First-principles data

Sc$_{2}$SnSb (space group R$\bar{3}$m, No. 166); SevenNet-0 (machine-learned potential) (remark: doubtful: it relaxed to a cell whose proportions differ from the given one's by over 8%); frequency of the lowest Γ-point optical mode (negative values denote imaginary frequencies) 91.91 1/cm